Computed values

Within PBEsol, CaAg₂ (Imma) (under biaxial strain of +1.5% in the (010) plane) (remark: without LO-TO splitting) is found to have a highest Γ-point phonon frequency of 197 cm-1. Within r²SCAN+rVV10, AuAl (P6̄m2) is found to have a density of states within about 0.2 eV of the Fermi energy of 0.282 states/eV per atom and a Fermi velocity averaged over the Fermi surface of 11.70 10⁵ m/s. Within r2SCAN, Sr4NiAu (P4/mmm) (remark: without LO-TO splitting) is found to have a highest Γ-point phonon frequency of 133 cm-1. Ga₅N₃Sb₂ (R3m) was studied in LDA (remark: doubtful: it includes the strain energy of another functional's geometry), where its enthalpy of formation equals -0.31 eV atom⁻¹.